First-principles data

| formula | symmetry | case | theory | remark | result |
|---|---|---|---|---|---|
| WS₂(0001)/Sr₃Ti₂O₇(001) heterojunction, fit 2 | - | - | r²SCAN+rVV10 with HSE06 band edges | - | valence offset (film less substrate) -0.0898 eV; conduction offset (film less substrate) -2.04 eV |
| interface between Tc₃Ag and a-Al₂O₃ | - | - | r²SCAN | a learned potential made the glass | work function of the parted electrode 4.03 eV; unrelaxed work of separation 1.02 J/m² |
| rhombohedral LaAlO₃(0001)/MgF₂(101) junction | - | - | r²SCAN+rVV10 | - | work of separation 1.32 J/m²; shortest distance across 1.90 Å; interface dipole -0.632 eV |
| YOI/GeSe van der Waals heterostructure | - | - | r²SCAN+rVV10 with HSE06 band edges | this method failed a lab check: barrier for holes | hole barrier from the lower sheet into the upper 1.91 eV |
| F-43m CuI(110) on I-42d CuGaSe2(101) | - | - | r²SCAN+rVV10 with HSE06 band edges | - | valence offset (film less substrate) 0.263 eV; conduction offset (film less substrate) 1.45 eV |
| SrGa₂As₂O₇ | R32 | (0001) face | r²SCAN | - | surface energy 0.76 J/m² |
| TaO₂(100)/SrCl₂(111) junction | - | - | r²SCAN+rVV10 | this method failed a lab check: work of separation | work of separation 0.710 J/m² |
| K(100)/Ba₂PdF₆(100) junction | - | - | r²SCAN+rVV10 | - | shortest distance across 2.33 Å; interface dipole -2.87 eV |
| Ba₃P₂O₈(0001)/tetragonal BaTiO₃(100) heterojunction | - | - | r²SCAN+rVV10 with HSE06 band edges | - | valence offset (film less substrate) -0.759 eV; conduction offset (film less substrate) 3.01 eV |
| Fe₈Co₂Ga | C2/m | (112) face | r²SCAN | - | surface energy 2.37 J/m² |
| KCaAl₂F₉ | C222₁ | - | r²SCAN | - | calculated least direct gap 8.35 eV |
| TeO₂(100)/MgTe(101̄0) heterojunction | - | - | r²SCAN+rVV10 with HSE06 band edges | - | valence offset (film less substrate) -1.68 eV; conduction offset (film less substrate) -0.670 eV |
| trigonal Pr₂O₃(0001)/cubic ZnS(111)B heterojunction, fit 2 | - | - | r²SCAN+rVV10 with HSE06 band edges | 4f levels left out | valence offset (film less substrate) -0.743 eV; conduction offset (film less substrate) 1.05 eV |
| film of Au(111) on Rb₂TeCl₆(111), fit 2 | - | - | r²SCAN+rVV10 with HSE06 band edges | this method failed a lab check: a barrier's change between two metals on one substrate | electron barrier 1.16 eV; hole barrier 1.92 eV |
| LaS(100)/ScGe₂(010) junction | - | - | r²SCAN+rVV10 | - | work of separation 1.92 J/m²; shortest distance across 3.02 Å; contact potential -3.07 eV |
| Fm-3m Cu(110) on Fm-3m K2Se(110), fit 3 | - | - | r²SCAN+rVV10 | - | shortest distance across 2.54 Å; interface dipole 2.47 eV |